Computed values

With GGA-PBEsol, we obtain for a Zr substitutional on Lu (Zr_Lu) in half-Heusler LuNiSb (No. 216) (1 in 8) a length of lattice vector a of 6.168 Å, an average distance from the dopant site to its 4 nearest neighbors of 2.600 Å and a relative change in volume per atom of -0.735 %.

With GGA-PBEsol, we obtain for a (001) film of YbTe (about 12 Å thick) a length of lattice vector a of 4.355 Å, a mean nearest-neighbour (NN) spacing of 3.044 Å and a thickness between the outermost atoms of 9.519 Å.

With GGA-PBEsol, we obtain for CuAu-ordered In0.5Ga0.5Sb a length of lattice vector a of 4.459 Å, a c lattice constant of 6.349 Å, a density of 5.631 g/cm3, a mean nearest-neighbour (NN) spacing of 2.707 Å and an average distance between Ga and its 4 nearest neighbours of 2.675 Å.

Calculations on a Ni substitutional on Mn (Ni_Mn) in MnZn (No. 221) (12.5% Ni) with GGA-PBEsol yield a length of lattice vector a of 2.922 Å, an average distance from the dopant site to its 8 nearest neighbors of 2.494 Å and a relative change in volume per atom of -1.412 %.

Calculations on Sc2In3AlN6 (No. 6) with r²SCAN yield a length of lattice vector a of 5.519 Å, a b lattice parameter of 3.208 Å and a c lattice constant of 7.849 Å.

With GGA-PBEsol, we obtain for ordered Ga0.75Al0.25N (No. 215) a length of lattice vector a of 4.468 Å.

Calculations on HfZrTi2O8 (No. 25) with GGA-PBE yield a length of lattice vector a of 3.906 Å, a b lattice parameter of 3.926 Å and a c lattice constant of 10.22 Å.

With GGA-PBE, we obtain for GaBP2 (No. 160) (under +1.6% of biaxial strain in the (0001) plane ({111} on the underlying cubic axes)) a length of lattice vector a of 3.602 Å and a c lattice constant of 17.64 Å.

With GGA-PBEsol, we obtain for Ge substituting for Ga in In2GaAlO6 (P-6m2) (1 in 4) a length of lattice vector a of 3.308 Å, a c lattice constant of 11.97 Å, an average distance from the dopant site to its 5 nearest neighbors of 1.878 Å and a relative change in volume per atom of 0.798 %.

With GGA-PBE, we obtain for a Ga substitutional on Ge (Ga_Ge) in ilmenite-type zinc metagermanate (No. 148) (1 in 8) a length of lattice vector a of 5.059 Å, a c lattice constant of 14.03 Å, an average distance from the dopant site to its 6 nearest neighbors of 2.013 Å and a relative change in volume per atom of 0.196 %.

With GGA-PBEsol, we obtain for a C substitutional on N (C_N) (next to 4 Nb and 2 Ta) in Ta2NbN3 (No. 38) (1 in 15) a length of lattice vector a of 2.865 Å, a b lattice parameter of 2.934 Å, a c lattice constant of 15.25 Å, an average distance from the dopant site to its 6 nearest neighbors of 2.215 Å and a relative change in volume per atom of 0.312 %.

With r²SCAN, we obtain for a Hg substitutional on Al (Hg_Al) (site 1 of 2) in InGa3Al2Sb6 (No. 156) (25% Hg) a length of lattice vector a of 4.378 Å, a c lattice constant of 21.98 Å, an average distance from the dopant site to its 4 nearest neighbors of 2.789 Å and a relative change in volume per atom of 0.967 %.

Calculations on a C substitutional on N (C_N) in zinc-blende gallium nitride (1 in 16) with GGA-PBE yield a length of lattice vector a of 4.560 Å, an average distance from the dopant site to its 4 nearest neighbors of 1.970 Å and a relative change in volume per atom of 0.695 %.

Calculations on a Bi substitutional on Sn (Bi_Sn) (site 3 of 3) in Sn3SSe5 (No. 156) (1 in 12) with PBE+D3(BJ) yield a length of lattice vector a of 3.821 Å, a c lattice constant of 18.04 Å, an average distance from the dopant site to its 6 nearest neighbors of 2.833 Å and a relative change in volume per atom of 0.481 %.

Calculations on Hf substituting for Th in ThTiB4 (Cmmm) (1 in 4) with r²SCAN yield a length of lattice vector a of 7.513 Å, a b lattice parameter of 9.620 Å, a c lattice constant of 3.646 Å, an average distance from the dopant site to its 18 nearest neighbors of 2.844 Å and a relative change in volume per atom of -3.904 %.

Calculations on FeCoNi (No. 44) with GGA-PBEsol yield a length of lattice vector a of 2.442 Å, a b lattice parameter of 3.514 Å, a c lattice constant of 7.451 Å, a density of 9.010 g/cm3, a mean nearest-neighbour (NN) spacing of 2.442 Å and a smallest interatomic separation of 2.442 Å.